{"formula": "Pr3SnN", "sg": "Pm-3m", "xc": "r2SCAN meta-GGA", "volume per atom [A^3/atom]": 26}